First-principles data

ScC$_{2}$O$_{4}$Br$_{3}$ (space group C2/m, No. 12)
functional: r²SCAN
volume per atom: 23.2 Å³/atom

Sr$_{2}$FeRuO$_{4}$ (space group I4/mmm, No. 139)
functional: r²SCAN
volume per atom: 14.0 Å³/atom

Ti2Bi (space group I4/mmm)
functional: r²SCAN
formation energy from the elements: -0.25 eV per atom

Ni$_{9}$Sn (space group P4/mmm, No. 123), double counting: fixed, kelvin: 600
functional: PBEsol+DMFT at 600 K with a fixed double counting
share of the density of states projected onto magnetic ions at the poorer gap edge in dynamical mean-field theory (0 if there is no gap or a wide band sets it): 0.0 %